MnGe3S2Te2 [R-3m] was studied in MACE-MPA-0 (machine-learned potential), where its Voigt–Reuss–Hill shear modulus equals 22.88 GPa, its aggregate Young's modulus Y (VRH) equals 60.56 GPa, its elastic stiffness coefficient c11 equals 85.98 GPa, its elastic stiffness coefficient c12 equals 42.62 GPa, its elastic stiffness coefficient c13 equals 44.38 GPa and its elastic stiffness coefficient c33 equals 79.84 GPa.
Rb4KNaSb2 [P-6m2, hexagonal] was studied in r2SCAN meta-GGA, where its hole effective mass (harmonic mean over directions) equals 1.437 m0.